{"compound": "SnSCNF", "space_group": "Pnma", "system": "valence-band holes", "method": "HSE06 + SOC", "600 K Seebeck coefficient when doped to 1e+18 carriers per cubic centimeter [μV K⁻¹]": 677, "600 K Seebeck coefficient when doped to 1e+19 carriers per cubic centimeter [μV K⁻¹]": 479, "600 K Seebeck coefficient when doped to 1e+20 carriers per cubic centimeter [μV K⁻¹]": 286, "600 K Seebeck coefficient when doped to 1e+21 carriers per cubic centimeter [μV K⁻¹]": 116}
{"compound": "Er2O2S", "space_group": "P-3m1", "method": "r²SCAN", "averaged LO-phonon energy ELO [meV]": 58}
{"compound": "Ga2MnTeO8", "space_group": "Cmmm", "method": "r²SCAN+U and HSE06", "highest polar longitudinal optical phonon frequency [cm^-1]": 825}
{"compound": "MgCuP2O7", "space_group": "P-1", "method": "r²SCAN", "Cu-projected mean phonon frequency [cm^-1]": 193, "Mg-projected mean phonon frequency [cm^-1]": 312, "P-projected mean phonon frequency [cm^-1]": 646, "O-projected mean phonon frequency [cm^-1]": 533}
{"compound": "Cd2HgTe3", "space_group": "Cmc21", "system": "valence-band holes", "method": "r²SCAN + SOC", "remark": "The undoped crystal's own electrons and holes change the coefficient by 10 μV/K or more up to 10¹⁸ per cm³ at 600 K and up to 10¹⁹ at 900 K, and the second set's often at heavier doping and lower temperature too. Those values, of which some even have their sign reversed, hang on the gap, and on giving electrons and holes the same relaxation time. r2SCAN usually makes a gap too narrow. HSE06 gives these bands a gap of 0.76 eV", "900 K Seebeck coefficient when doped to 1e+18 carriers per cubic centimeter [μV K⁻¹]": -89, "900 K Seebeck coefficient when doped to 1e+19 carriers per cubic centimeter [μV K⁻¹]": 369, "900 K Seebeck coefficient when doped to 1e+20 carriers per cubic centimeter [μV K⁻¹]": 226, "900 K Seebeck coefficient when doped to 1e+21 carriers per cubic centimeter [μV K⁻¹]": 78}
{"compound": "Ni4Sc3Si4", "space_group": "Immm", "method": "r²SCAN", "ħω_ph at 50% of cumulative ρ(77 K) [meV]": 20}
{"compound": "Mn3Tl2Cl8", "space_group": "C2/m", "method": "r²SCAN+U+rVV10", "phonon cut-off frequency ν_max [cm^-1]": 285, "maximum longitudinal phonon frequency at the Gamma point [cm^-1]": 283, "DOS-weighted average phonon frequency ωav [cm^-1]": 136, "first-moment Debye temperature [K]": 262, "largest gap in the phonon spectrum [cm^-1]": 0, "zero-point energy (ZPE) [meV/atom]": 25.4}
{"compound": "CaSr2BaTe4", "space_group": "P2/m", "system": "at a temperature of 600 K", "method": "r²SCAN+rVV10", "cubic anharmonic force as a percentage of the harmonic force at classical thermal displacements": 28, "percentage contribution of four-phonon processes to the scattering of heat-carrying phonons": 18, "Wigner coherence term as a percentage of total κL": 10}
{"compound": "L10 MnIr", "space_group": "P4/mmm", "method": "r²SCAN", "phonon cut-off frequency ν_max [cm^-1]": 289, "DOS-weighted average phonon frequency ωav [cm^-1]": 179, "first-moment Debye temperature [K]": 344, "largest gap in the phonon spectrum [cm^-1]": 0, "zero-point energy (ZPE) [meV/atom]": 33.4, "heat capacity per unit mass at constant volume and 298 K [kJ/(kg K)]": 0.189}
{"compound": "Nb3InO9", "space_group": "P21", "system": "electrons as charge carriers", "method": "HSE06 + SOC", "600 K Seebeck coefficient when doped to 1e+18 carriers per cubic centimeter [μV K⁻¹]": -612, "600 K Seebeck coefficient when doped to 1e+19 carriers per cubic centimeter [μV K⁻¹]": -414, "600 K Seebeck coefficient when doped to 1e+20 carriers per cubic centimeter [μV K⁻¹]": -225, "600 K Seebeck coefficient when doped to 1e+21 carriers per cubic centimeter [μV K⁻¹]": -84}
{"compound": "CsZr2(PO4)3", "space_group": "R-3c", "method": "r²SCAN", "mean Cs on-site force constant [N/m]": 46, "mean Zr on-site force constant [N/m]": 388, "mean P on-site force constant [N/m]": 1006, "mean O on-site force constant [N/m]": 344}
{"compound": "Ca2MgSb2", "space_group": "Cmc21", "system": "holes", "method": "HSE06 + SOC", "maximum PF/τ at 300 K [×10¹⁰ W/(m K² s)]": 2.6, "maximum PF/τ at 600 K [×10¹⁰ W/(m K² s)]": 9.0, "maximum PF/τ at 900 K [×10¹⁰ W/(m K² s)]": 17}